Formula & Space group & Case & Method & Remark & Result \\
\hline
bare Ru(0001) surface & - & gain peak (mostly the symmetric C-H stretch of CH3 bonded to N) in the infrared difference spectrum (after less before, reacting groups only, field normal to the surface, 20 cm-1 line width) of the step Ti(NMe2)4 → Ti(NMe2)3* + NMe2*, cell area 1.0 nm² & r²SCAN+rVV10 & such values missed their lab check in r2SCAN+rVV10; the product may have lower forms & harmonic wavenumber 2916 cm⁻¹ \\
hydroxylated α-quartz SiO$_2$(0001) with 9.7 geminal Si–OH per nm² & - & band of the bend of OH bonded to Si (the higher in wavenumber of 2 such; one mode per cell) at the reacting site after the step O-H* + SiMe3(NMe2) → O-SiMe3* + HNMe2, cell area 1.4 nm² & GGA-PBEsol & such values missed their lab check in r2SCAN+rVV10; the product may have lower forms & harmonic wavenumber 1098 cm⁻¹ \\
bare Ir(111) & - & band of the antisymmetric N-C stretch of CH3 bonded to N (mixed with the rock of CH3 bonded to N; the 3rd highest in wavenumber of 3 such; 3 modes per cell) at the reacting site after the step Ti(NMe2)4 → Ti(NMe2)3* + NMe2*, 1.0 nm² cell & r²SCAN+rVV10 & such values missed their lab check in r2SCAN+rVV10; the product may have lower forms & intensity-weighted ⟨ν̃_harm⟩ 1025 cm⁻¹; harmonic wavenumber with deuterium substituted for hydrogen 806 cm⁻¹ \\
(10$\bar{1}$0) face of AlN whose topmost Al atoms each carry one OH and whose topmost N atoms each carry one H & - & band of the bend of OH bonded to Al (mixed with the Al-O stretch of OH bonded to Al; 4 modes per cell) at the reacting site before the step O-H* + HfCl4 → O-HfCl3* + HCl, cell area 0.9 nm² & r²SCAN+rVV10 & - & intensity-weighted ⟨ν̃_harm⟩ 834 cm⁻¹; harmonic wavenumber with deuterium substituted for hydrogen 615 cm⁻¹ \\
bare Rh(111) & - & band of the C-H stretch of CH3 bonded to C (the lower in wavenumber of 2 such; one mode per cell) at the reacting site before the step Et* + H* → C2H6 (earlier: C2H6 dissociates at a bond to H), 1.0 nm² cell & GGA-PBEsol & such values missed their lab check in r2SCAN+rVV10 & harmonic wavenumber 2462 cm⁻¹ \\
hydroxylated α-Al$_2$O$_3$(0001) surface with 15.3 bridging OH groups per nm² & - & band of the bend of OH bonded to two Al (the highest in wavenumber of 3 such; one mode per cell) at the reacting site after the step O-H* + O-Hf(OH)3* → (O)2Hf(OH)2* + H2O (earlier: HfCl4 binds at O-H and loses Cl as HCl, then H2O replaces the grafted group's Cl with OH, releasing HCl (three times)), cell area 1.4 nm² & rev-vdW-DF2 & such values missed their lab check in r2SCAN+rVV10; the product may have lower forms & harmonic wavenumber 994 cm⁻¹ \\
Mo(110)-(2×1)-O with O in threefold hollows at half-monolayer coverage & - & band of the umbrella of CH3 bonded to N (mixed with the antisymmetric deformation of CH3 bonded to N; 2 modes per cell) at the reacting site after the step SiMe3(NMe2) → SiMe3* + NMe2*, cell area 1.1 nm² & GGA-PBEsol & such values missed their lab check in r2SCAN+rVV10; the product may have lower forms & intensity-weighted ⟨ν̃_harm⟩ 1326 cm⁻¹ \\
amorphous InGaZnO4 with 6.9 OH per nm² & - & band of the rock of CH3 bonded to C (mixed with the twist of CH2 bonded to C and Zn; the higher in wavenumber of 2 such; one mode per cell) at the reacting site before the step O-H* + O-ZnEt* → (O)2Zn* + C2H6 (earlier: ZnEt2 binds at O-H and loses Et as C2H6), 1.2 nm² cell & r²SCAN+rVV10 & such values missed their lab check in r2SCAN+rVV10; one small patch, and a learned potential made the glass & harmonic wavenumber 1255 cm⁻¹; harmonic wavenumber with deuterium substituted for hydrogen 979 cm⁻¹ \\
rutile SnO2 & P42/mnm & N on O's site next to Zn on Sn's site, charge +3, C1 symmetry, local vibrational mode: the 3rd highest of 3 & RPBE at r²SCAN's lattice & its lab check passed, but had no case like this; may lie within the host's longitudinal optical band & harmonic wavenumber 797 cm⁻¹ \\
β-Si$_3$N$_4$(0001) with NH$_2$ and NH coverages of 6.0 and 6.0 nm⁻² & - & band of the Hf-N stretch of N bonded to two C and Hf (mixed with the rock of CH3 bonded to N; one mode per cell) at the reacting site after the step N-H* + Hf(NMe2)4 → N-Hf(NMe2)3* + HNMe2, cell area 1.5 nm² & GGA-PBEsol & such values missed their lab check in r2SCAN+rVV10; the product may have lower forms; less sure, as it couples to atoms that were held & harmonic wavenumber 512 cm⁻¹ \\
4H-SiC & P63mc & B on Si's site next to P on Si's site, 4H polytype, charge 0, Cs symmetry, local vibrational mode: the highest of 3 found about its light atoms, mostly of atoms other than the defect's P and B, in a phonon gap & r2SCAN meta-GGA & its lab check passed, but had no case like this; the defect has a further local mode, which wasn't calculated & harmonic wavenumber 721 cm⁻¹ \\
hexagonal La$_2$O$_3$ & P$\bar{3}$m1, #164 & interstitial H atom, charge -1, D3d symmetry, local vibrational mode: the 2nd highest of 3 & HSE06 at r²SCAN's lattice & - & vibrational wavenumber in the harmonic approximation using a cell with 70 sites and a single k point 751 cm⁻¹ \\